Computed values

r2SCAN-D4//ωB97X-D3(BJ) gives the gas-phase dissociation HfCl4(OMe2) → HfCl4 + Me2O (remark: not checked against measurements) a ΔE_diss(0 K) of 0.70 eV. HISS predicts that Pd on Si's site in zinc-blende SiGe [F-43m] (an ordered alloy, net spin 0 μB at charge 0 and 1 μB at charge -1) (remark: the same atoms are lower as another defect; the spin is unsure; such values missed their lab check) has a vertical emission energy for radiative electron capture at charge state 0 of 0.34 eV, an E_abs for electron photoemission to the conduction band from q = -1 (vertical) of 0.68 eV, a vertical emission energy for recombination of a valence band hole with the defect in charge state -1 of 0.67 eV and an E_abs for hole photoemission to the valence band from q = 0 (vertical) of 1.01 eV. r²SCAN predicts that an O atom (bonded to 1 In, 2 Ga and 1 Zn; 3.15 Å from the defect) at interstitial H (charge -1; as H on metal; nearest metals Zn at 1.7 Å, Zn at 1.7 Å, Ga at 2.5 Å, Zn at 3.0 Å and Ga at 3.2 Å) in a-In–Ga–Zn–O with cation ratio In:Ga:Zn = 1:1:2 (remark: not checked against measurements; a learned potential made the glass; usually not the lowest form at this charge; without the cell's charged background, about 0.2 eV higher per unit of positive charge; with the core hole its sign may differ) has an O 1s binding energy shift in the initial-state approximation, relative to the O mean in the pristine film of 0.78 eV and an initial-state oxygen 1s core-electron binding energy minus that of the same atom without the defect of -0.01 eV. harmonic free energies on r2SCAN+rVV10//rev-vdW-DF2 predicts that an adlayer of NH3 on Si-terminated ZrSi2(021) (axes c < a < b) (0.92 nm² cell) (remark: not checked against measurements; rough, and ignores reactions) has an equilibrium adlayer density at 200 °C in 10 Pa NH3 of 0.0 per nm², an equilibrium adlayer density at 300 °C in 10 Pa NH3 of 0.0 per nm² and an equilibrium adlayer density at 400 °C in 10 Pa NH3 of 0.0 per nm².